Calculated properties

bare Ru(0001) versus methylated amorphous SiO2 (a model of SiOCH), with 2.8 Si-CH3 and 1.4 OH per nm², initial uptake of bis(acetylacetonato)dicarbonylruthenium after the inhibitor aniline (100 Pa; a layer with a one-molecule gap in each cell wherever it stays), precursor at 10 Pa | transition-state theory on optB88-vdW//r2SCAN+rVV10 (no better than guessing on published processes) (remark: r2SCAN+rVV10 missed its lab check on sticking probabilities; first steps on ideal surfaces, not a film's selectivity; one patch of a glass that a learned potential made; the limits are for a further step that takes 1 s or no time; the slab may have a lower form; this approach missed its lab check on selectivity; uptake on Ru(0001) may be too high; uptake on SiOCH is rough) | lower bound on log10 of the ratio of uptake rates, Ru(0001) to SiOCH, at 150 °C: 6.4 | upper bound of log_10(r_Ru(0001)/r_SiOCH), r = uptake rate, at 150 °C: 9.2